DFT results

Q: What does r2SCAN give for V5S4 [I4/m]?
A: The pressure shift rate of the highest-frequency vibrational mode is 7.0 cm-1/GPa, the Grüneisen parameter γi of the highest-wavenumber mode is 0.97, the minimum mode Grüneisen parameter γ_min (ω ≥ 50 cm-1) is 0.88 and the B is 54 GPa.

Task: estimate the r2SCAN+rVV10 result for Sr3AsN [Pnma] (at 300 K).
Answer: ω at 50% κph accumulation 50 cm-1 and ω at 90% κph accumulation 312 cm-1

Task: estimate the r2SCAN result for BaNb4O11 [P6322] (remark: without LO-TO splitting).
Answer: top zone-centre optical mode 870 cm-1

Q: What does r2SCAN and r2SCAN+rVV10 give for triclinic C16H12Ag2N8 [P-1]?
A: The largest ωLO among the polar modes is 3119 cm-1.

Task: estimate the r2SCAN result for tetragonal Ti2ZnLa2O8 [P-4m2] (at a temperature of 300 K).
Answer: ω at 50% κph accumulation 60 cm-1 and ω at 90% κph accumulation 319 cm-1

Task: estimate the HSE06 result for K3SmAs2S8 [C2/c].
Answer: clamped-ion dielectric permittivity ε(∞) 3.89, refractive index 1.97, birefringence 0.186, sub-gap reflectivity R 0.107 and high-frequency polarizability α∞ 44.2 Å³ per formula unit

Q: What does r2SCAN + spin-orbit coupling give for holes in tetragonal copper tungsten selenide [I-42m] (remark: The undoped crystal's own electrons and holes change the coefficient by 10 μV/K or more up to 10¹⁸ per cm³ at 900 K, and the second set's often at heavier doping and lower temperature too. Those values hang on the gap, and on giving electrons and holes the same relaxation time. r2SCAN usually makes a gap too narrow. HSE06 gives these bands a gap of 1.89 eV)?
A: The S at carrier concentration 1e+18 cm⁻³ and T = 300 K is 588 μV/K, the S at carrier concentration 1e+19 cm⁻³ and T = 300 K is 392 μV/K, the S at carrier concentration 1e+20 cm⁻³ and T = 300 K is 212 μV/K and the S at carrier concentration 1e+21 cm⁻³ and T = 300 K is 68 μV/K.

Task: estimate the r2SCAN + spin-orbit coupling result for electrons in AgMg2InTe4 [I-42m].
Answer: S at carrier concentration 1e+18 cm⁻³ and T = 600 K -394 μV/K, S at carrier concentration 1e+19 cm⁻³ and T = 600 K -220 μV/K, S at carrier concentration 1e+20 cm⁻³ and T = 600 K -123 μV/K and S at carrier concentration 1e+21 cm⁻³ and T = 600 K -55 μV/K

Task: estimate the r2SCAN result for monoclinic Ga3LaCaS7 [P21].
Answer: clamped-ion dielectric permittivity ε(∞) 5.24, ionic permittivity 7.13, refractive index 2.29, birefringence 0.057, sub-gap reflectivity R 0.154 and high-frequency polarizability α∞ 40.2 Å³ per formula unit

Q: What does r2SCAN give for NiAs-type nickel bismuthide?
A: The F_vib(50 K) is 21 meV/atom, the F_vib(100 K) is 15 meV/atom, the F_vib(200 K) is -11 meV/atom, the F_vib(298 K) is -49 meV/atom, the F_vib(600 K) is -209 meV/atom and the F_vib(1000 K) is -482 meV/atom.

Task: estimate the r2SCAN result for NaBO2 [R-3c].
Answer: heat of formation -2.44 eV per atom
Experiment gives it a formation enthalpy of -975.7 kJ/mol (298 K).

Task: estimate the r2SCAN result for trigonal BaZnBe2B2O6F2 [P-3].
Answer: Ba phonon band center 104 cm-1, Zn phonon band center 168 cm-1, Be phonon band center 687 cm-1, B phonon band center 914 cm-1, O phonon band center 532 cm-1 and F phonon band center 303 cm-1